Calculated properties

baddeleyite (zirconia), defect pair of carbon replacing oxygen and calcium replacing zirconium, charge -1, spin 1/2, on the O site with 3 Zr at a mean 2.09 Å, about C1 symmetry, nucleus: O with 3 Zr at 2.04 to 2.16 Å, 2.74 Å from the atom with the most spin by PBEsol on HSE06 geometries => ¹⁷O hyperfine coupling (Axx + Ayy + Azz)/3 -6.44 MHz, uniaxial hyperfine constant b of the oxygen-17 nucleus (A∥ = a + 2b) -4.06 MHz, N↑ − N↓ in the atom's Voronoi cell 0.034 electrons